Calculated properties

With r2SCAN+rVV10, we obtain for Na4LiBr5 [R-3m, no. 166] a nearest-neighbour Li–Br distance of 2.80 Å and a nearest-neighbour Na–Br distance of 2.93 Å.
Calculations on Ca2NiPtSn4 [Amm2, no. 38] with DFT-r2SCAN yield a plasma frequency of 4.48 eV, an rms band velocity at the Fermi level of 7.38 ×10⁵ m/s, a product of electrical resistivity ρ and carrier mean free path λ of 18.8 ×10⁻¹⁶ Ω m², a lowest Drude plasma frequency of 4.31 eV, a maximum plasma frequency of 4.80 eV and a ρ_0λ along the best axis of 15.2 ×10⁻¹⁶ Ω m².
With DFT-r2SCAN, we obtain for SrLa2YFe [P4/mmm, no. 123] an avg. Bader vol. (Sr) of 28.1 Å3, an avg. Bader vol. (La) of 37.5 Å3, an avg. Bader vol. (Y) of 37.2 Å3 and an avg. Bader vol. (Fe) of 36.0 Å3.
Calculations on Hf3Rh2Si3 [Cmcm, no. 63] with DFT-r2SCAN yield a ħω_p (intraband, unscreened) of 3.19 eV, a smallest eigenvalue of the unscreened plasma frequency tensor of 3.08 eV, a lowest-energy plasmon of 19.80 eV, a solar absorptance at zero transmittance of 49 %, a luminous transmittance of a 10 nm thick film of 27 % and a spectral width of the indefinite-permittivity range of 0.00 eV.
Calculations on Pd6Zn5Si [Immm] with DFT-r2SCAN yield a zz component of the Si electric-field-gradient tensor in its principal axis system of -0.84 ×10²¹ V/m² and a silicon electric field gradient (EFG) asymmetry parameter of 0.36.
With r2SCAN+U, we obtain for CaCoOsO6 [P312] an effective mass of holes in the a–b plane of 14 m₀ and a hole eff. mass (c direction) of 6.2 m₀.
Calculations on K3ZrS3 [C2/m, no. 12] with r2SCAN+rVV10 yield a formation energy relative to the convex hull of 56 meV per atom, an atomization energy per atom of 4.09 eV per atom and a D_calc of 2.40 g/cm³.
Calculations on FrRb2Ag3P2 [R-3m, no. 166] with r2SCAN+rVV10 yield a number of 4p electrons per rubidium atom in filled states of 6.0, a Rb 4p-band center vs. VBM (occupied states) of -11.64 eV, a number of 4d electrons per silver atom in filled states of 9.8, an Ag 4d-band center vs. VBM (occupied states) of -3.97 eV, a number of 3p electrons per phosphorus atom in filled states of 4.4 and a P 3p-band center vs. VBM (occupied states) of -1.35 eV.